HSE06 on r²SCAN geometries run on InGaZnO4 in a low-density amorphous state at 5.24 g/cm³, O atom (bonded to 3 In; 2.48 Å from the defect) at interstitial H (charge +1; as a hydroxyl; nearest metals Zn at 2.4 Å, In at 2.6 Å, Zn at 2.6 Å, Zn at 2.8 Å and In at 2.9 Å) (remark: such values missed their lab check; a learned potential made the glass) finished: ¹⁷O C_Q = 5.28 MHz